Simulation summary

Calculations on a neutral Se vacancy in ordered PbS0.25Se0.5Te0.25 (#65) (32-site supercell) with DFT (r2SCAN) yield a mean radial displacement of the defect's first coordination shell (positive outward) of -0.057 Å and a maximum displacement of a host atom from its unrelaxed position of 0.138 Å.

Calculations on a neutral I vacancy (next to 1 Cl and 1 I) in ICl (Cm) (32-atom cell, I-rich) with PBEsol+D3(BJ) (remark: doubtful: it includes the strain energy of another functional's geometry) yield an E_f of 1.48 eV.

With hybrid DFT (HSE06), we obtain for Ga2NiRh3 (#123) (remark: doubtful: it includes the strain energy of another functional's geometry) an E_f of -0.70 eV per atom.

With MACE-MPA-0 (machine-learned potential), we obtain for Rh3TiSc2 (#123) an E_f of -0.93 eV per atom.

Calculations on the (100) surface of Cu2GdSi2 (#139) (film 5.9 angstroms in thickness) with DFT-PBEsol yield a nearest-neighbor distance averaged over all atoms of 2.464 Å, a film thickness t from the outermost nuclear positions of 4.236 Å and a shortest nearest-neighbor distance of 2.315 Å.

Calculations on the (10-10) surface of SnNi2 (#194) (film 11.0 angstroms in thickness) with SOGGA yield an electron work function of 4.66 eV.

With r²SCAN+SOC, we obtain for Ga4YSr (#119) (remark: doubtful: it includes the strain energy of another functional's geometry) an E_f of -0.63 eV per atom.

Calculations on MoWP2O8F2 (P-1) with WC (remark: doubtful: it includes the strain energy of another functional's geometry) yield an E_f of -2.09 eV per atom.